First-principles data

Q: What does DFT (r2SCAN) give for cobalt iodate (P2₁)?
A: The conduction-band effective mass is 4.80 m_e.

Q: What does DFT (r2SCAN) give for AgBeAsO₄ (I4̄)?
A: The conduction-band effective mass is 0.41 m_e.

Task: estimate the DFT (r2SCAN) result for GdCoH6 (R-3m).
Answer: conduction-band effective mass 0.75 m_e

Q: What does DFT (r2SCAN) give for CsRb2BO3 (Pmmn)?
A: The conduction-band effective mass is 0.47 m_e.

Task: estimate the DFT (r2SCAN) result for gamma-sodium metaaluminate.
Answer: conduction-band effective mass 0.45 m_e

Task: estimate the r²SCAN+rVV10 result for Tl₂SrThCl₈ (Pmmm).
Answer: conduction-band effective mass 11.00 m_e

Q: What does DFT (r2SCAN) give for Mg2RhH5 (P4/nmm)?
A: The conduction-band effective mass is 0.50 m_e.

Q: What does r²SCAN+rVV10 give for C₁₄H₁₈F₂N₆O₆ (P1̄)?
A: The conduction-band effective mass is 5.90 m_e.